DFT results

formula; space group; method; remark; result
BaAlGe; P-6m2, No. 187; DFT (r2SCAN); metallic, and in good metals electrons carry most of the heat; "K/μ 1.28; speed of longitudinal sound waves 4.63 km/s; transverse elastic wave velocity vt 2.86 km/s; average acoustic velocity 3.16 km/s; θD 308 K; minimum lattice contribution to the thermal conductivity 0.62 W m-1 K-1"
C8H8N2O; P-1; r2SCAN + SOC; -; "valence-band spin splitting 0.00 meV; valence-band spin-splitting strength αv 0.00 eV Å; SOC-induced conduction-band spin splitting 0.00 meV; conduction-band spin-splitting coefficient α 0.00 eV Å"
Sc2Zr3Ni2; C2/m, No. 12; DFT (r2SCAN); -; cell volume per atom 20 Å³ per atom
LaScGa; P4/nmm, No. 129; DFT (r2SCAN); -; "distance between the nearest scandium and gallium atoms 2.84 Å; distance between the nearest lanthanum and gallium atoms 3.19 Å"
YCoS3; Pnma, No. 62; DFT (r2SCAN); -; "shear modulus μ 54.1 GPa; modulus of elasticity 138 GPa; Poisson ratio 0.27; calculated density 4.77 g/cm³; modulus of hydrostatic compression 96.1 GPa; universal anisotropy index (5G_V/GR + KV/KR − 6) 1.7"
CaRh3Sn6; Cmcm, No. 63; DFT (r2SCAN); -; "distance between the nearest rhodium and tin atoms 2.53 Å; distance between the nearest calcium and tin atoms 3.35 Å"
C12H22N4O2; Fdd2; r2SCAN+rVV10 shifted to the HSE06 gap; -; "photon energy at which the direct absorption coefficient reaches 1 μm⁻¹ 4.11 eV; calculated excess of the optical onset over the energy gap 0.10 eV; photon energy at which the direct absorption coefficient reaches 10 μm⁻¹ 4.25 eV; direct absorption coefficient at 589 nm 0.00 per μm; ideal PCE at 0.5 μm absorber thickness (direct transitions only) 0.0 %"
Sr3Fe2O8; R-3m, No. 166; r2SCAN+U; -; electron band mass 2.10 m₀
C15H18ClNO; P-1, No. 2; r2SCAN+rVV10; -; "average partial charge on carbon by Bader partitioning 0.06 e; average partial charge on hydrogen by Bader partitioning 0.03 e; average partial charge on oxygen by Bader partitioning -0.74 e; average partial charge on nitrogen by Bader partitioning -0.56 e; average partial charge on chlorine by Bader partitioning -0.27 e"
SrPd2Al2; I4/mmm, No. 139; DFT (r2SCAN); -; "volume-normalized absorption cross section of a small nanosphere in water (400–700 nm) 37 μm²/μm³; volume-normalized absorption cross section of a small nanosphere in water (700–1350 nm) 2.4 μm²/μm³"
LiNbO3 (lithium niobate); C2/m, No. 12; r2SCAN + SOC; -; "valence-band spin splitting 0.00 meV; valence-band spin-splitting strength αv 0.00 eV Å; SOC-induced conduction-band spin splitting 0.00 meV; conduction-band spin-splitting coefficient α 0.00 eV Å"
C16H28N2O5S; P1; r2SCAN+rVV10; -; calculated band gap 5.0 eV